Computed values

Compound  Case  Method  Remark  log10 of the fractional coverage of physisorbed or chemisorbed intact molecules in equilibrium with the gas at 250 °C, not counting reactions
OH-terminated amorphous HfO2 (6.7 OH nm⁻²)  (cyclopentadienyl)tris(dimethylamido)hafnium adsorbed on a full inhibitor layer of pyrrole (bound by pyrrole + OH* → C4H4N* + H2O; 3.3 per nm²), 1.19 nm² cell, gas at 10 Pa  transition-state theory on optB88-vdW//r²SCAN+rVV10  not checked against measurements; one patch of a glass that a learned potential made; with estimated vibrations  -3.9
bare Cu(111) surface  dichlorobis(cyclopentadienyl)hafnium adsorbed on a full inhibitor layer of acetylacetone (enol) (bound by Hacac → C5H7O2* + ½ H2; 2.7 per nm²), 1.48 nm² cell, gas at 10 Pa  transition-state theory on r²SCAN+rVV10  not checked against measurements; the inhibitors move aside, over an unknown barrier; with estimated vibrations  -6.6
methylated amorphous SiO2 (a model of SiOCH), with 2.8 Si-CH3 and 1.4 OH per nm²  benzaldehyde adsorbed, 1.45 nm² cell, gas at 10 Pa  transition-state theory on HSE06-D3(BJ)//r²SCAN+rVV10  not checked against measurements; a lower, reacted state exists; one patch of a glass that a learned potential made; the slab may have a lower form  -5.5
amorphous TiO2 with 4.1 OH per nm²  butanal adsorbed, 1.46 nm² cell, gas at 10 Pa  transition-state theory on HSE06-D3(BJ)//r²SCAN+rVV10  not checked against measurements; one patch of a glass that a learned potential made  -2.6
Si(100)-(2×1), with one H on each dimer atom  TiBr4 adsorbed, 1.18 nm² cell, gas at 10 Pa  transition-state theory on rev-vdW-DF2//r²SCAN+rVV10  not checked against measurements  -10.0
amorphous Si3N4 with 4.3×10¹⁴ cm⁻² NH2 and 4.3×10¹⁴ cm⁻² NH  Mo(CO)6 adsorbed on a full inhibitor layer of 1,2,4-triazole (bound by triazole + NH2* → C2H2N3* + NH3; 3.4 per nm²), 1.16 nm² cell, gas at 10 Pa  transition-state theory on optB88-vdW//r²SCAN+rVV10  not checked against measurements; one patch of a glass that a learned potential made; the slab has a lower form; with estimated vibrations  -5.7
bare W(110) surface  Mo(CO)6 adsorbed on a full inhibitor layer of butyltrihydroxysilane (bound by Si(nBu)(OH)3 → SiC4H11O3* + ½ H2; 5.4 per nm²), 1.48 nm² cell, gas at 10 Pa  transition-state theory on rev-vdW-DF2//r²SCAN+rVV10  not checked against measurements; with estimated vibrations  -10.0
bare TiN(100)  MoO2Cl2 adsorbed, 1.16 nm² cell, gas at 10 Pa  transition-state theory on optB88-vdW//r²SCAN+rVV10  not checked against measurements  0.0
OH-terminated amorphous Ta2O5 (4.7 OH nm⁻²)  bis(ethylcyclopentadienyl)ruthenium adsorbed on a full inhibitor layer of bis(dimethylamino)dimethylsilane (bound by SiMe2(NMe2)2 + H* → SiC4H12N* + C2H7N; 3.1 per nm²), less one molecule per cell,, 1.27 nm² cell, gas at 10 Pa  transition-state theory on HSE06-D3(BJ)//r²SCAN+rVV10  not checked against measurements; one patch of a glass that a learned potential made; the slab has a lower form; with estimated vibrations  -7.4
hydroxylated (-111) surface of monoclinic ZrO2, with 4.5 bridging OH groups per nm²  bis(ethylcyclopentadienyl)ruthenium adsorbed on a full inhibitor layer of butanethiol (bound by BuSH + OH* → C4H9S* + H2O; 3.0 per nm²), 1.33 nm² cell, gas at 10 Pa  transition-state theory on optB88-vdW//r²SCAN+rVV10  not checked against measurements; with estimated vibrations  -4.5
bare Ru(0001) surface  tetrakis(dimethylamido)hafnium adsorbed on a full inhibitor layer of pivalic acid (bound by tBuCOOH → C5H9O2* + ½ H2; 3.8 per nm²), 1.57 nm² cell, gas at 10 Pa  transition-state theory on r²SCAN+rVV10  not checked against measurements; with estimated vibrations  -9.5
bare Mo(110)  (dimethylamino)dimethyl(octyl)silane adsorbed, 1.54 nm² cell, gas at 10 Pa  transition-state theory on optB88-vdW//r²SCAN+rVV10  not checked against measurements; crowded by its periodic images  0.0
bare WC(0001), ending in W  H2 adsorbed, 0.88 nm² cell, gas at 10 Pa  transition-state theory on rev-vdW-DF2//r²SCAN+rVV10  not checked against measurements  -5.8